Calculated properties

DFT (r2SCAN) run on CuPdSe3 [P21/m] finished: formation enthalpy = -0.19 eV/atom
DFT (r2SCAN) run on SrPd2Pt [#166] finished: formation enthalpy = -0.59 eV/atom
DFT (r2SCAN) run on Ag2Cr2TiS6 [P-31m] finished: formation enthalpy = -0.93 eV/atom
DFT (r2SCAN) run on Zr3Al3Si2 [#189] finished: formation enthalpy = -0.68 eV/atom
r2SCAN+rVV10 run on AgBi2Se3Cl [#11] finished: formation enthalpy = -0.54 eV/atom
DFT (r2SCAN) run on Pd6AuSn [#12] finished: formation enthalpy = -0.30 eV/atom
DFT (r2SCAN) run on RhTi6N4 [#63] finished: formation enthalpy = -1.61 eV/atom
r2SCAN+rVV10 run on Cs2UO2Cl4 (dicesium uranyl tetrachloride) [#12] finished: formation enthalpy = -2.59 eV/atom
DFT (r2SCAN) run on CoAu2Sn6 [#14] finished: formation enthalpy = 0.05 eV/atom
r2SCAN+rVV10 run on C6H4FeN3O4S [#2] finished: formation enthalpy = -0.10 eV/atom
DFT (r2SCAN) run on K2CaMgH6 [Fm-3m] finished: formation enthalpy = -0.42 eV/atom
r2SCAN+U run on NiCm2SnO6 [P21/c] finished: formation enthalpy = -2.66 eV/atom
DFT (r2SCAN) run on La2CoPN [P21/m] finished: formation enthalpy = -1.20 eV/atom
DFT (r2SCAN) run on RhPTe [#14] finished: formation enthalpy = -0.59 eV/atom
r2SCAN+rVV10 run on C5H12ClN3O2 [P21] finished: formation enthalpy = -0.47 eV/atom
r2SCAN+rVV10 run on RbNaAl2Br8 [#148] finished: formation enthalpy = -1.53 eV/atom
DFT (r2SCAN) run on Hf3ZnAl2 [#123] finished: formation enthalpy = -0.32 eV/atom
r2SCAN+rVV10 run on NaTl3Cl6 [#14] finished: formation enthalpy = -1.32 eV/atom
DFT (r2SCAN) run on YPt9Ga2 [#123] finished: formation enthalpy = -0.65 eV/atom
r2SCAN+rVV10 run on ZnBrCl [#36] finished: formation enthalpy = -1.22 eV/atom
DFT (r2SCAN) run on La3Ru4Si12 [#64] finished: formation enthalpy = -0.61 eV/atom
DFT (r2SCAN) run on Ba2Ag3In5 [#115] finished: formation enthalpy = -0.39 eV/atom
DFT (r2SCAN) run on CaCuZn3 [Cmcm] finished: formation enthalpy = -0.20 eV/atom
DFT (r2SCAN) run on Li6O(AsO4)Br [#216] finished: formation enthalpy = -2.00 eV/atom